Relaxed structures from a DFT study of the reaction F* + H* → HF(g) (recombinative desorption) at an adatom and the nearest rest atom (Ge-F and Ge-H) on otherwise clean Ge(111)-2×2 with adatoms

They can include metastable forms and reference structures, such as a clean host or a free molecule. Learned potentials proposed many of the starting structures, and made any amorphous part.

A slab (FGe99H13), relaxed in r2SCAN+rVV10 with the first 36 atoms held:
113
Lattice="13.8573 0 0 6.9286 12.0007 0 0 0 27.5" pbc="T T F"
H 0 0 6
H 6.929 0 6
H 3.464 2 6
H 10.393 2 6
H 6.929 4 6
H 13.857 4 6
H 3.464 6 6
H 10.393 6 6
H 6.929 8.001 6
H 13.857 8.001 6
H 10.393 10.001 6
H 17.322 10.001 6
Ge 0 0 7.54
Ge 6.929 0 7.54
Ge 3.464 2 7.54
Ge 10.393 2 7.54
Ge 6.929 4 7.54
Ge 13.857 4 7.54
Ge 3.464 6 7.54
Ge 10.393 6 7.54
Ge 6.929 8.001 7.54
Ge 13.857 8.001 7.54
Ge 10.393 10.001 7.54
Ge 17.322 10.001 7.54
Ge 2.309 0 8.357
Ge 9.238 0 8.357
Ge 5.774 2 8.357
Ge 12.703 2 8.357
Ge 2.309 4 8.357
Ge 9.238 4 8.357
Ge 5.774 6 8.357
Ge 12.703 6 8.357
Ge 9.238 8.001 8.357
Ge 16.167 8.001 8.357
Ge 5.774 10.001 8.357
Ge 12.703 10.001 8.357
Ge 2.304 0.008 10.81
Ge 5.771 2 10.756
Ge 12.705 2.001 10.805
Ge 9.237 4.007 10.806
Ge 16.161 3.993 10.81
Ge 5.782 6.003 10.81
Ge 12.704 6.003 10.757
Ge 9.235 7.996 10.81
Ge 16.163 8.006 10.809
Ge 5.775 9.998 10.757
Ge 12.711 9.999 10.81
Ge 16.166 11.995 10.807
Ge 4.631 0.018 11.597
Ge 8.052 1.999 11.586
Ge 4.632 3.98 11.596
Ge 11.565 4.03 11.591
Ge 14.989 5.999 11.603
Ge 4.63 8.021 11.603
Ge 11.56 7.979 11.602
Ge 8.06 10.001 11.602
Ge 18.494 11.971 11.592
Ge 15.005 2 11.664
Ge 8.087 6 11.664
Ge 15.015 10 11.664
Ge 8.021 2.001 14.023
Ge 11.583 4.064 14.029
Ge 18.512 11.937 14.031
Ge 4.663 0.062 14.052
Ge 14.99 2.001 14.137
Ge 4.664 3.936 14.051
Ge 8.093 6.011 14.137
Ge 14.919 5.993 14.06
Ge 11.586 7.918 14.059
Ge 18.512 8.084 14.059
Ge 7.989 10.009 14.059
Ge 15.022 9.993 14.138
Ge 10.4 2 14.493
Ge 17.317 6.004 14.484
Ge 10.386 9.991 14.485
Ge 13.846 0.011 15.019
Ge 3.442 1.999 14.959
Ge 6.951 4.008 14.973
Ge 13.846 3.989 15.018
Ge 10.389 5.985 15.017
Ge 6.93 7.993 15.003
Ge 13.861 8.009 15.005
Ge 17.317 10.015 15.019
Ge 13.879 11.992 14.975
Ge 10.397 2.01 16.827
Ge 17.304 6.028 16.881
Ge 10.382 10.006 16.882
Ge 3.466 2.008 17.449
Ge 6.958 0.015 17.472
Ge 6.954 3.994 17.469
Ge 13.732 4.125 17.527
Ge 10.555 5.982 17.525
Ge 13.771 7.848 17.509
Ge 6.846 8.164 17.506
Ge 17.482 10.031 17.526
Ge 20.657 11.885 17.527
Ge 16.215 7.936 18.04
Ge 9.291 8.079 18.03
Ge 9.374 0.167 18.117
Ge 12.513 2.004 18.106
Ge 9.371 3.845 18.119
Ge 16.18 4.134 18.053
Ge 5.651 6.034 18.051
Ge 12.579 9.976 18.056
Ge 9.248 11.881 18.06
Ge 5.773 2.004 18.212
Ge 12.699 6.003 18.771
Ge 19.628 10.002 18.771
Ge 17.312 6.02 19.49
Ge 10.378 9.984 19.489
Ge 10.408 2.005 19.674
H 5.756 2.005 19.751
F 10.384 2.007 21.431
